Calculated properties

## gadolinium-doped ZrO2 in the polar Pca2_1 phase, Gd on 12.5% of cation sites with compensating V_O on 3.12% of O sites, clamped to the polar phase's (001) plane at -2% biaxial strain, in its own lowest orientation, one quasi-random Zr28Gd4O62 cell
r2SCAN+rVV10 results
remark: not checked against measurements
energy difference ΔE w.r.t. the monoclinic (m) film: -8.8 meV per formula unit

## cubic boron nitride, nearest-neighbor S_N–H_i pair, charge 0
DFT-r2SCAN results
remark: such values missed their lab check
initial-state N 1s core-level binding-energy shift relative to the perfect crystal, averaged over 3 atoms 1.6 Å from the defect center: -0.31 eV
initial-state N 1s core-level binding-energy shift relative to the perfect crystal, averaged over 3 atoms 3.0 Å from the defect center: -0.20 eV
N 1s XPS binding energy shift from the pristine host (initial-state approximation, one atom 3.1 Å away from the defect center): 0.20 eV
initial-state N 1s core-level binding-energy shift relative to the perfect crystal, averaged over 3 atoms 4.0 Å from the defect center: 0.24 eV

## C2H2 adsorbed on Ru/Si-terminated CsCl-type RuSi(110) precovered with 14.4 Si per nm², 0.97 nm² cell
r2SCAN+rVV10//rev-vdW-DF2 results
remark: the same calculation in rev-vdW-DF2 missed its lab check on clean surfaces; the surface itself rearranges; an adsorbed state may be short-lived
energy of adsorption (negative = exothermic): -2.63 eV
ΔΔE_ads vs. clean surface (positive = weaker binding): -0.54 eV

## atomic boron incorporated interstitially just below the (110)-oriented Nb surface, 1.6 B atoms/nm², most stable site up to 2.15 Å deep
rev-vdW-DF2 results
B z-coordinate relative to the top atoms of the clean slab (positive towards vacuum): -0.87 Å
nearest-neighbor B–Nb distance: 2.10 Å
q_Bader(B): -1.34 e

## Mg interstitial in a-Pd80Si20, relaxed from the largest voids, mean over sites
DFT-r2SCAN results
remark: this method missed its lab check; a learned potential made the glass; other atoms move most in some hops; single hops understate the barrier to diffusion
migration barrier of the lowest-energy single hop, relative to its starting site: 0.89 eV

## gas-phase abstraction Si(CH3)3(N(CH3)2) + F → Si(CH3)3(N(CH2)(CH3)) + HF
ωB97M-V on a saddle from the learned potential OrbMol-v2 results
remark: not checked against measurements; DFT didn't confirm this saddle
E_elec(TS) − E_elec(separated reactants) on the doublet surface: -3.0 kJ mol⁻¹

## oxygen vacancy (V_O) close to the interface between amorphous ZrO2 and amorphous Al2O3, 5.2 Å into the amorphous Al2O3 from interface 1, total charge +2, reaction: H in the O vacancy + H on a nearby anion → the vacancy + H2
r2SCAN + harmonic transition-state theory results
remark: one path at one site in one model; only H's modes are counted, with one too many at the saddle; no tunnelling; not checked against measurements
kH/kD for the forward reaction at 125 °C: 2.3
kH/kD for the forward reaction at 400 °C: 1.6

## clean Mo(110) surface, band of the antisymmetric W-F stretch of F bonded to Mo and W (2 modes per cell) at the reacting site after the step WF5* → WF4* + F* (earlier: WF6 dissociates at its bond to F), 1.1 nm² cell
r2SCAN+rVV10 results
remark: such values missed their lab check in r2SCAN+rVV10; other bonds also changed, which the equation doesn't show; the product may have lower forms
intensity-weighted band centre (harmonic): 514 cm⁻¹